Calculated properties

| Formula | Symmetry | Theory | Elongation of the equilibrium shape | Flatness of the equilibrium shape | Mean surface energy of the equilibrium shape [J/m²] | Formation energy of a 5 nm particle [eV per atom] | Sphericity of the equilibrium shape |
|---|---|---|---|---|---|---|---|
| AlTc2Zr3 | No. 123 | DFT-r2SCAN | 1 | 1.22 | 2.15 | -0.190 | 0.95 |